We ran B3LYP-D4/C-PCM on the first transition state in the aqueous cleavage of the Ge-Ge bond of Ge(OH)-Ge at a corner of a ten-atom cage cut from germanium and capped with H, as on a (111) face (a cluster model of germanium) by water (3 further explicit waters, in pure water, associative path; at this point: Ge-O forms and 2 H transfers) and found that its length of the Ge–Ge bond to the leaving group is 2.589 angstrom, its magnitude of the imaginary frequency ν‡ is 455 cm-1, its r(Ge–O, forming) is 2.167 angstrom and its angle θ between the incipient bond and the bond to the leaving group (LG) is 172 degrees.
We ran B3LYP-D4/C-PCM on the intermediate in the aqueous oxidation of the Ge-Ge bond of Ge(OGeH3)3-GeH3 (a cluster model of germanium under its native oxide) by H2O2 (3 further explicit waters, etchant at 1 mol/L, multistep oxidation; at this point: adduct) and found that its length of the Ge–Ge bond to the leaving group is 2.450 angstrom.
When aqueous GeH2-Ge on an edge of a ten-atom cage cut from germanium and capped with H, as on a (100) face (pre-attack state, target bond denoted by the dash) is calculated with B3LYP-D4/C-PCM, the length of the Ge–Ge bond to the leaving group is 2.441 angstrom.
When the first transition state in the aqueous cleavage of the Ge-Ge bond of GeH(OH)2-GeH3 (a cluster model of germanium) by HF with H3O⁺ (3 further explicit waters, etchant at 1 mol/L, its parts already together, associative path; at this point: Ge-F forms and 2 H transfers) is calculated with B3LYP-D4/C-PCM, the length of the Ge–Ge bond to the leaving group is 2.431 angstrom, the magnitude of the imaginary frequency ν‡ is 429 cm-1, the r(Ge–F, forming) is 2.216 angstrom and the angle θ between the incipient bond and the bond to the leaving group (LG) is 82 degrees.